DFT results

monoclinic HfO2 (space group P21/c), interstitial C, charge +3, spin 1/2, about C1 symmetry, nucleus: O with 1 C at 1.36 Å and 3 Hf at 2.19 to 2.33 Å, 1.36 Å from the atom with the most spin / r²SCAN on HSE06 geometries (remark: this charge is never the stable one) / electric quadrupole interaction constant eQV_zz/h of O-17: -7.62 MHz / Voronoi spin population of the atom: 0.096 electrons
alpha-quartz SiO2 (space group P3_221), Nb replacing Si (Nb(Si)), charge 0, spin 1/2, about C2 symmetry, nucleus: O with 2 Si at 1.61 Å, 4.26 Å from the atom with the most spin, mean of 2 alike / r²SCAN on HSE06 geometries / electric quadrupole interaction constant eQV_zz/h of O-17: -4.81 MHz / Voronoi spin population of the atom: 0.001 electrons